Calculated properties

| Formula | Symmetry | Case | Theory | Remark | Theoretical band gap [eV] |
|---|---|---|---|---|---|
| Zr2Ti2CN | No. 65 | - | hybrid DFT (HSE06) | - | 0.00 |
| Sn2GeSi | P-4m2 | at 2 GPa | DFT-LDA | doubtful: the gap is so narrow that the bands may be crossed or inverted | 0.05 |
| ZnHfN2 | No. 156 | under uniaxial strain of +3% in the [0001] direction | DD-r2SCANH | - | 3.32 |
| Al3P2As | I-4m2 | at 2 GPa | DFT (PBEsol) | - | 1.31 |
| YHfIr2 | No. 123 | - | DFT-LDA | - | 0.00 |
| AuAlS2 | No. 156 | in the AgAlS2 lattice | HSE12 | - | 2.50 |
| Mg3CdO4 | Cmmm | at 10 GPa | hybrid DFT (HSE06) | - | 4.16 |
| cubic SrF2 | Fm-3m | started as fluorite | DD-r2SCANH | - | 12.10 |